Crystal, Symmetry, System, expt., Functional, Remark, Result
MgMnS2, Cm, -, -, GGA-PBE, not the ground state, lattice constant a 6.292 Å; lattice constant b 3.636 Å; lattice constant c 6.617 Å; density 3.305 g/cm³; mean distance to the nearest neighbour 2.596 Å; β of the conventional cell 107.9 °
Ge1 N4 Si2, P2_1/m, "biaxial ε_∥ = -2%, (001) plane", -, GGA-PBE, -, lattice constant a 7.637 Å; lattice constant b 2.926 Å; lattice constant c 7.875 Å; density 3.983 g/cm³; mean distance to the nearest neighbour 1.748 Å; shortest distance from Ge to its first shell of neighbours 1.819 Å
BaNi2As2 (barium nickel arsenide), I4/mmm, P = 20 GPa, -, GGA-PBEsol, -, lattice constant a 4.038 Å; lattice constant c 9.646 Å; density 8.542 g/cm³; mean distance to the nearest neighbour 2.467 Å
zincblende InAs, F-43m, -, "a = 6.058 Å (sphalerite, 298 K), density = 5.67 g/cm³ (zincblende, 300 K)", GGA-PBEsol, -, lattice constant a 6.092 Å; density 5.575 g/cm³; mean distance to the nearest neighbour 2.638 Å; shortest distance from In to its first shell of neighbours 2.638 Å; longest distance from In to its first shell of neighbours 2.638 Å
Mg2SSe, P-4m2, +0.5% uniaxial strain along [110], -, GGA-PBEsol, -, lattice constant a 4.104 Å; lattice constant c 5.770 Å; density 2.728 g/cm³; mean distance to the nearest neighbour 2.487 Å; shortest distance from S to its first shell of neighbours 2.465 Å; longest distance from S to its first shell of neighbours 2.465 Å
Bi2 Ga1 Sb1 Te6, Cm, "biaxial ε_∥ = +0.75%, (100) plane", -, rev-vdW-DF2, -, lattice constant a 20.31 Å; lattice constant b 4.319 Å; lattice constant c 7.546 Å; density 6.974 g/cm³; mean distance to the nearest neighbour 2.968 Å; shortest distance from Sb to its first shell of neighbours 2.980 Å
Ni-Fe compound NiFe, Pm-3m, P = 2.5 GPa, "NiFe (tetrataenite, P4/mmm) at ambient pressure: density = 8.275 g/cm³ (calculated from cell)", GGA-PBE, -, lattice constant a 2.845 Å; density 8.262 g/cm³; mean distance to the nearest neighbour 2.464 Å; shortest distance from Ni to its first shell of neighbours 2.464 Å; longest distance from Ni to its first shell of neighbours 2.464 Å; change in volume -1.372 %
TiBiFe2O6 (titanium bismuth iron oxide), R3, "biaxial ε_∥ = +1.5%, (0001) plane", -, GGA-PBEsol, -, lattice constant a 5.349 Å; lattice constant c 13.80 Å; density 6.770 g/cm³; mean distance to the nearest neighbour 1.996 Å; shortest distance from Bi to its first shell of neighbours 2.290 Å; longest distance from Bi to its first shell of neighbours 2.455 Å